Within DFT (r2SCAN), substitutional Ca on the Al site (Ca_{Al}) in Al7BN8 (Cm, no. 8) (atomically ordered alloy, substitution at the 4b Wyckoff site, 4 neighbouring N atoms, average site–N distance 1.90 Å) (remark: this charge state isn't settled) is found to have a QTAIM charge of the Ca atom with the defect in the +2 charge state of 1.43 e and a QTAIM charge of the Ca atom with the defect in the -1 charge state of 1.41 e.